DFT results

Within r2SCAN-D4//ωB97X-D3(BJ), the gas-phase dissociative electron attachment e⁻ + SeH(vinyl) → Se(vinyl)⁻ + H (remark: not checked against measurements) is found to have a thermochemical threshold energy at 0 K of 1.00 eV.
Within LAK, hexagonal close-packed titanium (remark: not checked against measurements; the lattice has imaginary phonons at 295 K in one or more functionals) is found to have a ballistic conductance per area (across the (0001) plane) of 0.653 ×10¹⁵ S/m², a ballistic conductance per area (across the (10-10) plane) of 0.580 ×10¹⁵ S/m², a ballistic conductance per area (across the (11-20) plane) of 0.592 ×10¹⁵ S/m², a ballistic conductance per area (across the (10-11) plane) of 0.599 ×10¹⁵ S/m² and a ballistic conductance per area (mean over all planes) of 0.610 ×10¹⁵ S/m².
Within HSE06 (partly with r2SCAN force constants) + T-matrix and Boltzmann transport, titanium substituting for aluminum in wurtzite aluminium nitride [P6<sub>3</sub>mc, #186] (neutral charge state, 1 unpaired electron, defect concentration 1 × 10²⁰ cm⁻³) (remark: the same calculation in r2SCAN missed its lab check; leaves out scattering by the defect's spin or reorientation) is found to have a lattice thermal conductivity at 300 K (perpendicular to c) of 181 W/(m K) and a lattice thermal conductivity at 300 K (along c) of 177 W/(m K).
the reaction Cu(dmap)2* → Cu(CH3N(CH3)CH2CH(CH2)O)(dmap)* + H* on Al-terminated θ-CuAl2(001) precovered with 1.6 dmap per nm² (1.83 nm² cell, dmap: 1-dimethylamino-2-propoxide) was studied in r2SCAN+rVV10//rev-vdW-DF2 (remark: the same calculation in rev-vdW-DF2 missed its lab check on clean surfaces' barriers; the layer rearranges into a higher form than its reference, and a lower one may exist; the surface itself rearranges; a lower path, on which other bonds change too, may exist), where its activation barrier from the adsorbed reactant equals 2.15 eV.
Within RPBE-D3//r2SCAN+rVV10, SiH(NMe2)3 adsorbed on hydroxylated monoclinic HfO2(-111), with 2.3 terminal OH and 2.3 bridging OH per nm² (adsorbed as the whole molecule, 0.76 per square nanometre) (remark: not checked against measurements) is found to have an adsorption energy (negative if bound) of -1.15 eV.
Bis(cyclopentadienyl)cobalt adsorbed on bare Cu(111) (0.88 nm² cell) was studied in r2SCAN+rVV10, where its shortest distance from the molecule's C to the surface's Cu equals 2.84 Å and its net Bader charge of the adsorbed molecule equals 0.29 e.
the fragmentation of an isolated SnCl<sub>3</sub>(NH<sub>2</sub>) molecule into SnCl<sub>3</sub>⁻ and NH<sub>2</sub> upon electron attachment was studied in PBE0-D3(BJ)//ωB97X-D3(BJ) (remark: not checked against measurements), where its thermochemical threshold energy at 0 K equals -1.11 eV.
an isolated neutral F–Re atom pair (projectile: Re, target: F at rest, energy: lab frame, scattering: classical, potential: repulsive part, state: lowest found) was studied in scalar-relativistic r2SCAN (remark: not checked against measurements), where its nuclear stopping cross section (at 1080 eV) equals 528 eV Å², its nuclear stopping cross section (at 3240 eV) equals 991 eV Å², its nuclear stopping cross section (at 10801 eV) equals 1780 eV Å² and its nuclear stopping cross section (at 32404 eV) equals 2640 eV Å².
Within transition-state theory on optB88-vdW//r2SCAN+rVV10, the reaction Ru(C6H6)(chd) → C12H13Ru* + H* (by C-H scission, and then H2O leaves to the gas, taking the surface's OH with it; Ru(C6H6)(chd) = (benzene)(1,3-cyclohexadiene)ruthenium) on Cu2O(100) with 5.6 bridging OH per nm² (a model of copper's native oxide) (1.43 nm² cell, gas at 10 Pa) (remark: not checked against measurements) is found to have a Arrhenius activation energy of desorption of the gaseous product (250 °C) of 0.56 eV and a log10 of the rate constant of desorption of the gaseous product in s⁻¹ (250 °C) of 10.2.
Within RPBE//rev-vdW-DF2, CHNH* dissociation to CNH* + H* at the (10-11) surface of ruthenium is found to have an activation barrier from the adsorbed reactant of 0.78 eV.
Within transition-state theory on rev-vdW-DF2//r2SCAN+rVV10, the reaction AlMe2(OiPr) → C5H12AlO* + H* (by C-H scission, with the H going to the surface's N; AlMe2(OiPr) = isopropoxodimethylaluminium) on bare TiN(100) (1.16 nm² cell, gas at 10 Pa) (remark: this method missed its lab check on sticking probabilities; the product can fall back, so it assumes a further step that takes 1 s) is found to have a log10 of the net rate per site in s⁻¹, ignoring competing reactions (150 °C) of -15.6, a log10 of the net rate per site in s⁻¹, ignoring competing reactions (250 °C) of -12.8, a log10 of the net rate per site in s⁻¹, ignoring competing reactions (350 °C) of -10.8 and a log10 of the net rate per site in s⁻¹, ignoring competing reactions (450 °C) of -9.6.
Within DFT (r2SCAN), cubic elemental silicon [Fd-3m, #227] (under uniaxial tension along [111], all other stress components relaxed) (remark: not checked against measurements) is found to have an engineering tensile strain at the peak stress of 17.5 %.
An S atom (in CH3O3S; bonded to 3 O and C) of reacted MeSO3H (split into CH3O3S (on Si) and H (on N)) on a-Si<sub>3</sub>N<sub>4</sub> with 4.3 NH<sub>2</sub> sites and 4.3 NH sites per nm² of surface (adsorbed at a surface density of 0.86 × 10¹⁴ per cm²) was studied in HSE06 ΔSCF on r2SCAN+rVV10 geometries (remark: not checked against measurements; one small patch, and a learned potential made the glass; the surface is metastable, as it has a lower form; other products may be lower), where its core-level S 2p3/2 binding-energy shift (relative to S bonded to 3 O and C in gaseous MeSO3H) equals -1.65 eV.
the reaction Al(CH3CH(CH2)CH3)(EtCp)* → Al(EtCp)* + CH3CH(CH2)CH3* on Al/Co-terminated CoAl(110) was studied in harmonic transition-state theory on r2SCAN+rVV10//rev-vdW-DF2 (remark: the same calculation in rev-vdW-DF2 missed its lab check on barriers; the program warned about an electronic state; the slab's lower magnetic state isn't used), where its log10 of the forward rate constant in s⁻¹ (200 °C) equals 3.1, its log10 of the forward rate constant in s⁻¹ (300 °C) equals 4.6 and its log10 of the forward rate constant in s⁻¹ (400 °C) equals 5.7.
Within transition-state theory on ωB97M-V//r2SCAN+rVV10, the reaction O-H* + SnCl4 → O-SnCl3* + HCl on methylated amorphous SiO<sub>2</sub> with 2.8 × 10¹⁴ Si-CH<sub>3</sub>/cm² and 1.4 × 10¹⁴ OH/cm² (SiOCH model) (cell footprint 1.45 nm², gas pressure set to 10 Pa) (remark: r2SCAN+rVV10 missed its lab check on sticking probabilities; one patch of a glass that a learned potential made; the slab may have a lower form) is found to have a log10 of the net rate per site in s⁻¹, ignoring competing reactions (150 °C) of -3.9, a log10 of the net rate per site in s⁻¹, ignoring competing reactions (250 °C) of -3.3, a log10 of the net rate per site in s⁻¹, ignoring competing reactions (350 °C) of -2.8 and a log10 of the net rate per site in s⁻¹, ignoring competing reactions (450 °C) of -2.4.
The reaction [C6H5N]H* + Ta(NtBu)(NMe2)3 → [C6H5N]Ta(NtBu)(NMe2)2* + HNMe2 (Ta(NtBu)(NMe2)3 = (tert-butylimido)tris(dimethylamido)tantalum) at a full inhibitor layer of aniline (bound by aniline → C6H6N* + ½ H2; 2.0 per nm²) on clean W(110) surface (cell footprint 1.48 nm², gas pressure set to 10 Pa) was studied in transition-state theory on optB88-vdW//r2SCAN+rVV10 (remark: not checked against measurements; with estimated vibrations), where its log10 of the rate constant of the reaction from the adsorbed state in s⁻¹ (250 °C) equals 1.4.
Within PBE0-D3(BJ)/SMD//B3LYP-D4, the aqueous SiH(GeH<sub>3</sub>)F-GeH<sub>3</sub> + HF reaction (Si–Ge cleavage, SiGe cluster model) (associative attack at 1 molar etchant, with 3 more water molecules included explicitly) (remark: this method missed its lab check; ωB97M-V's barriers for Ge and SiGe are far above those from measured etch rates) is found to have a Gibbs energy barrier at 25 °C (largest rise from the reactants or any minimum reached first) of 87.8 kJ/mol and a log10 of the Eyring rate per bond in s⁻¹ (25 °C, 1 mol/L of etchant) of -2.6.
Within optB86b-vdW, a parallel bilayer of WS2 on MoS2 sliding from AbA BcB to AbA CaC stacking (sites lettered from the bottom, anions in capitals, strained to a common lattice) (remark: not checked against measurements; sensitive to the choice of valence shells) is found to have an interlayer binding energy (in AbA CaC stacking) of 24.95 meV/Å², a sliding barrier (out of AbA CaC stacking) of 15.44 meV per unit cell, a sliding barrier per area (out of AbA CaC stacking) of 1.780 meV/Å², a sliding barrier (out of AbA BcB stacking) of 14.53 meV per unit cell and a peak interlayer shear stress (out of AbA CaC stacking) of 490 MPa.
Within transition-state theory on ωB97M-V//PBE0-D3(BJ) with Lindemann falloff, the gas-phase reaction AlH2(dmap) → AlH(CH3N(CH3)CH2CH(CH2)O) + H2 (dmap: 1-dimethylamino-2-propoxide) (remark: this method missed its lab check on main-group rates) is found to have a log10 of the rate constant in s⁻¹ (300 °C, in 100 Pa of N2) of -11.4.
Pca2₁ HfO<sub>2</sub> with Ca on 6.25% and Mo on 6.25% of the cation sites (cell and ions relaxed to zero stress, single Hf<sub>28</sub>Ca<sub>2</sub>Mo<sub>2</sub>O<sub>64</sub> SQS cell) was studied in DFT (r2SCAN) (remark: not checked against measurements), where its Hill bulk modulus equals 186 GPa and its Hill shear modulus equals 103 GPa.
Within HSE06 ΔSCF, an added O atom (bonded to 2 Si at 1.60 Å with an angle of 136°; 6.1 Å into the amorphous SiO2 from the interface) at interstitial O (charge 0; 6.2 Å into the amorphous SiO2 from the interface) in a stack of orthorhombic HfO2(100) on amorphous SiO2 (remark: atoms' shifts narrowly missed their lab check; one small model of the interface; includes this model's interface dipole) is found to have a core-level O 1s binding-energy shift (relative to the mean line inside the orthorhombic HfO2 without the defect) of 2.01 eV.
Within DFT (r2SCAN), an In vacancy near the interface of amorphous Al2O3 on amorphous In3GaZn2O8 (2.3 Å into the amorphous In3GaZn2O8 from interface 1) (remark: one site in one model; the glass itself may hold the carrier; the defect moves or rebonds away from this site; includes a wider rearrangement of the stack; the same calculation in HSE06 missed its lab check) is found to have a transition level above valence band of amorphous In3GaZn2O8 (+2/+1) of 0.14 eV.
an isolated neutral Ru–La atom pair (ΔE = E<sub>pair</sub> − ΣE_atom, lowest electronic state identified) was studied in scalar-relativistic ωB97M-V (remark: not checked against measurements), where its interaction energy (0.35 Å apart) equals 9111.0 eV, its interaction energy (0.4 Å apart) equals 6301.4 eV, its interaction energy (0.45 Å apart) equals 4541.8 eV, its interaction energy (0.5 Å apart) equals 3353.0 eV, its interaction energy (0.6 Å apart) equals 1882.0 eV and its interaction energy (0.7 Å apart) equals 1082.6 eV.
Na/Al co-substituted wurtzite ZnO with cation-site fractions of 16.7% Na and 16.7% Al (cell and ions relaxed to zero stress, single Zn<sub>32</sub>Na<sub>8</sub>Al<sub>8</sub>O<sub>48</sub> SQS cell) was studied in r2SCAN+rVV10, where its mean Born effective charge of O (perpendicular to c) equals -1.95 e and its mean Born effective charge of O (along c) equals -2.00 e.
a near-interface Si dangling bond with two C and one N back-bonds at nitrided SiO<sub>2</sub> on 4H-SiC(11-20) (0.6 Å into the 4H-SiC from interface 2, total charge 0, reaction: Si• + H2O → Si-OH + H) was studied in r2SCAN+rVV10 (remark: one path at one site in one model; the bonds that change differ from those named; an end point may not be fully relaxed; the reactants have a lower arrangement; not checked against measurements), where its forward barrier equals 0.83 eV and its reaction energy (final less initial state) equals 0.04 eV.
gaseous TiMeF3 (name: trifluoro(methyl)titanium) was studied in ωB97M-V//ωB97X-D3(BJ), where its change in the cation's energy on relaxing from the neutral's geometry equals -0.91 eV and its change in the anion's energy on relaxing from the neutral's geometry equals -0.75 eV.
N solute at the Σ9 (221)[1-10] STGB in fcc Ir (interstitial segregant, 4.51 atoms/nm² of boundary) was studied in DFT (r2SCAN), where its shortest N-Ir distance equals 2.06 Å, its Bader charge of the N solute equals -0.88 e and its expansion normal to the boundary, relative to the clean one equals 0.16 Å.
an isolated pair of neutral Se and Sb atoms (lowest electronic state found, spin-unrestricted) was studied in scalar-relativistic LDA (remark: unlike r2SCAN's), where its net number of unpaired spins (0.45 Å apart) equals 3, its net number of unpaired spins (0.6 Å apart) equals 1 and its net number of unpaired spins (0.7 Å apart) equals 1.
An O atom (neighbours In at 2.07 Å (which has 5 O), In at 2.07 Å (6 O), In at 2.08 Å (6 O)) in amorphous In-Ga oxide (In:Ga = 1:1) (defect-free, quenched sample 2) was studied in DFT (r2SCAN) (remark: not checked against measurements; a learned potential made the glass), where its initial-state O 1s binding-energy shift (relative to its element's mean in the defect-free film) equals -0.42 eV.
Zinc in an interstitial position in ferroelectric lithium metatantalate was studied in DD-RSH-CAM (remark: a lower state may be missing; a further charge may be stable; this method missed its lab check), where its lowest stable charge equals 0.00 e.
Within DLPNO-CCSD(T)/CBS//B3LYP-D4 plus ωB97M-V/SMD solvation, the aqueous cleavage of the Si-Si bond of SiH3-SiH3 (a cluster model of silicon) by F⁻ with NH4⁺ (3 further explicit waters, etchant at 1 mol/L, its parts already together, an alternative to the lowest path found, associative path) (remark: this method missed its lab check; rough, as a constrained structure stands in for a saddle) is found to have a Gibbs energy barrier at 25 °C (largest rise from the reactants or any minimum reached first) of 110.9 kJ/mol.
Within DFT (r2SCAN), an O atom (bonded to 5 Zn; 3.41 Å from the defect) at interstitial H (charge +1; as a hydroxyl; nearest metals Zn at 2.5 Å, In at 2.6 Å, Zn at 2.6 Å, Ga at 2.7 Å and Zn at 2.9 Å) in a-InGaZnO<sub>4</sub> (low density, 5.53 g/cc) (remark: not checked against measurements; a learned potential made the glass; the structure isn't a minimum in HSE06; includes a lasting rearrangement of the glass; without the cell's charged background, about 0.2 eV higher per unit of positive charge; with the core hole its sign may differ) is found to have an initial-state O 1s binding-energy shift (relative to its element's mean in the defect-free film) of 0.47 eV and an initial-state O 1s binding-energy shift (relative to the same atom without the defect) of 0.08 eV.